Calculations on an O atom (neighbours Ga at 1.83 Å (which has 4 O), Ga at 1.87 Å (4 O), In at 2.16 Å (5 O); 2.41 Å from the defect) at an O vacancy (charge +2; the missing O was bonded to 3 In and 1 Ga; nearest metals In at 2.2 Å, In at 2.3 Å, Ga at 2.3 Å, In at 2.7 Å and In at 3.4 Å) in amorphous phase of InGaZnO4 (270 K/ps quench) (1 eV smearing, energy calibration from the experimental ZnO peak position) with LAK with a full core hole on r2SCAN geometries (remark: not checked against measurements; a learned potential made the glass; the structure isn't a minimum in HSE06) yield a maximum cross-section σ_max of the 1st of 2 O K-edge absorption peaks of 1.25 Mb and an O K-edge XAS peak cross-section (peak 2 of 2) of 0.36 Mb.
Calculations on the etch step (*O)2SiF2 + HF(g) → (*O)SiF3 + *OH (HF breaking the Si-O back bond) on F/SiO2(0001) (α-quartz, F coverage 9.7 nm⁻²) (cell area 1.44 nm²) with transition-state theory on HSE06-D3(BJ)//r2SCAN+rVV10 with a CCSD(T) cluster correction (remark: r2SCAN+rVV10 missed its lab check on barriers) yield a log10(r/s⁻¹) for barrier crossing per vacant site from the gas at 1 Torr and 25 °C of -16.3, a log10(r/s⁻¹) for barrier crossing per vacant site from the gas at 1 Torr and 250 °C of -8.2, a log10(r/s⁻¹) for barrier crossing per vacant site from the gas at 1 Torr and 600 °C of -3.8, a log10(k/s⁻¹) for barrier crossing from the adsorbed state at 25 °C of -10.2 and a log10(k/s⁻¹) for barrier crossing from the adsorbed state at 250 °C of -0.8.